## Sc4Al2YN7 (space group C2/m)
DFT-PBE results
electron band mass: 0.30 m_e

## AgLaF4 (space group R-3m), (11-20) surface plane, 6.2 Å slab
SevenNet-l3i5 (machine-learned potential) results
surface energy σ: 0.4 J/m²

## ordered BiSbSe0.5Te2.5, Te_Bi^{0} in a sheet, 20-atom simulation cell, with respect to the elemental phases
DFT-PBEsol results
defect formation energy: 1.1 eV

## W2VSi4Ge2 (space group Cm)
DFT (r2SCAN) results
atomic volume: 14 Å3/atom

## W2Se3Te (space group Pmc21), sheet, 2 layers
DFT (LDA) results
theoretical minimum vertical band gap: 1.022 eV

## B1 YN, (110) surface plane, 5.2 Å slab
DFT-PBEsol results
remark: doubtful: it includes the strain energy of another functional's geometry
surface energy σ: 2.7 J/m²

## ordered Si2.5Ge0.5N4 (space group Cc), O_N (site 8 of 8), 1 out of 16
DFT-PBEsol results
theoretical largest eigenvalue gap in the neighborhood of the Fermi level: 3.527 eV
theoretical energy of the lowest unoccupied state relative to the highest occupied state: 0.000 eV

## PbSn2SeTe2 (space group P3m1), (11-20) surface plane, 8.8 Å slab
DFT-PBE results
EA: 3.7 eV